Calculated properties

At the DFT-r2SCAN level, MgZnPtO4 [Imma] (at 600 K) shows a cubic-to-harmonic force ratio in percent at classical thermal displacements of 21, a 4ph percentage of the scattering rate of heat-carrying modes of 12 and a wave-like tunneling share of κ_L in percent of 3.
At the DFT-r2SCAN level, Ca2Mn2O2SeS [Cm] (at 300 K) shows a cubic-to-harmonic force ratio in percent at classical thermal displacements of 23, a 4ph percentage of the scattering rate of heat-carrying modes of 10 and a wave-like tunneling share of κ_L in percent of 3.
At the DFT-r2SCAN level, monoclinic Sr2YOsO6 [P2_1/c] (at 600 K) shows a cubic-to-harmonic force ratio in percent at classical thermal displacements of 21, a 4ph percentage of the scattering rate of heat-carrying modes of 16 and a wave-like tunneling share of κ_L in percent of 27.
At the r²SCAN+U level, rhombohedral Mn2ScInO6 [R3] (at 600 K) shows a cubic-to-harmonic force ratio in percent at classical thermal displacements of 22, a 4ph percentage of the scattering rate of heat-carrying modes of 7 and a wave-like tunneling share of κ_L in percent of 13.
According to r²SCAN+rVV10, tetragonal AgAl3As2Te2 [P-4m2] (at 300 K) has a cubic-to-harmonic force ratio in percent at classical thermal displacements of 18, a 4ph percentage of the scattering rate of heat-carrying modes of 21 and a wave-like tunneling share of κ_L in percent of 3.
According to DFT-r2SCAN, trigonal Ni2In3 [P-3m1] (at 600 K) has a cubic-to-harmonic force ratio in percent at classical thermal displacements of 28, a 4ph percentage of the scattering rate of heat-carrying modes of 13 and a wave-like tunneling share of κ_L in percent of 13.
At the r²SCAN+rVV10 level, cubic Dy2CdTe4 [Fd-3m] (at 300 K) shows a cubic-to-harmonic force ratio in percent at classical thermal displacements of 22, a 4ph percentage of the scattering rate of heat-carrying modes of 13 and a wave-like tunneling share of κ_L in percent of 6.
At the DFT-r2SCAN level, PdGeF6 [P-31c] (at 600 K) shows a cubic-to-harmonic force ratio in percent at classical thermal displacements of 24, a 4ph percentage of the scattering rate of heat-carrying modes of 23 and a wave-like tunneling share of κ_L in percent of 15.
According to DFT-r2SCAN, Co(IO3)2 [P21] (at 600 K) has a cubic-to-harmonic force ratio in percent at classical thermal displacements of 23, a 4ph percentage of the scattering rate of heat-carrying modes of 16 and a wave-like tunneling share of κ_L in percent of 34.
At the DFT-r2SCAN level, tetragonal SrPdF4 [I4/mcm] (at 300 K) shows a cubic-to-harmonic force ratio in percent at classical thermal displacements of 21, a 4ph percentage of the scattering rate of heat-carrying modes of 9 and a wave-like tunneling share of κ_L in percent of 5.
At the DFT-r2SCAN level, zinc-blende GaN (at 600 K) shows a cubic-to-harmonic force ratio in percent at classical thermal displacements of 21, a 4ph percentage of the scattering rate of heat-carrying modes of 18 and a wave-like tunneling share of κ_L in percent of 1.
At the r²SCAN+U level, orthorhombic Cs2CoO3 [Cmce] (at 300 K) shows a cubic-to-harmonic force ratio in percent at classical thermal displacements of 24, a 4ph percentage of the scattering rate of heat-carrying modes of 16 and a wave-like tunneling share of κ_L in percent of 14.
At the DFT-r2SCAN level, AlTaO4 [I41md] (at 600 K) shows a cubic-to-harmonic force ratio in percent at classical thermal displacements of 17, a 4ph percentage of the scattering rate of heat-carrying modes of 11 and a wave-like tunneling share of κ_L in percent of 15.
At the r²SCAN+rVV10 level, LiCaBi [Pnma] (at 600 K) shows a cubic-to-harmonic force ratio in percent at classical thermal displacements of 28, a 4ph percentage of the scattering rate of heat-carrying modes of 20 and a wave-like tunneling share of κ_L in percent of 7.
At the DFT-r2SCAN level, orthorhombic Zr3NiO [Cmcm] (at 300 K) shows a cubic-to-harmonic force ratio in percent at classical thermal displacements of 16, a 4ph percentage of the scattering rate of heat-carrying modes of 4 and a wave-like tunneling share of κ_L in percent of 3.
At the r²SCAN+U level, orthorhombic MgCrBO4 [Pnma] (at 300 K) shows a cubic-to-harmonic force ratio in percent at classical thermal displacements of 12, a 4ph percentage of the scattering rate of heat-carrying modes of 2 and a wave-like tunneling share of κ_L in percent of 2.